Calculated properties

When Hf$_{3}$Co$_{2}$Pd$_{2}$As$_{4}$ [Pm] is calculated with r2SCAN, the energy of formation is -0.75 eV per atom.
We ran r2SCAN on Zr2ZnGa3 [R-3m] and found that its energy of formation is -0.56 eV per atom.
We ran r²SCAN+rVV10 on aluminum monoselenide [R3m] and found that its energy of formation is -0.82 eV per atom.
When Ag$_{3}$Bi$_{3}$SnSe$_{8}$ [R-3m] is calculated with r²SCAN+rVV10, the energy of formation is -0.35 eV per atom.
When LaCo$_{2}$GaC [Cmcm] is calculated with r2SCAN, the energy of formation is -0.23 eV per atom.
When Ni$_{9}$In$_{2}$Sn [P4/mmm] is calculated with r2SCAN, the energy of formation is -0.07 eV per atom.
We ran r²SCAN+rVV10 on HgZr$_{2}$Br$_{4}$ [C2/m] and found that its energy of formation is -1.22 eV per atom.
When AgMnS$_{2}$ [Cm] is calculated with r2SCAN, the energy of formation is -0.60 eV per atom.
We ran r2SCAN on Cu$_{6}$OF$_{11}$ [P1] and found that its energy of formation is -1.68 eV per atom.
When SrRuAs$_{2}$ [P4/nmm] is calculated with r2SCAN, the energy of formation is -0.79 eV per atom.
We ran r²SCAN+rVV10 on orthorhombic barium iodide and found that its energy of formation is -2.10 eV per atom. As measured, BaI2 (Pnma) has a formation enthalpy of -602 kJ/mol (298 K).
When CsRb$_{2}$InSb$_{2}$ [Ibam] is calculated with r²SCAN+rVV10, the energy of formation is -0.56 eV per atom.
When HfPd$_{7}$Au$_{4}$ [P-1] is calculated with r2SCAN, the energy of formation is -0.36 eV per atom.
We ran r2SCAN on Hf$_{3}$Rh$_{2}$PdAl$_{3}$ [P-62m] and found that its energy of formation is -0.88 eV per atom.
When ordered Ba$_{0.5}$Ca$_{0.5}$AgP [P-3m1] is calculated with r2SCAN, the energy of formation is -0.87 eV per atom.
When Pb$_{2}$MnUO$_{6}$ [C2/m] is calculated with r²SCAN+U, the energy of formation is -2.23 eV per atom.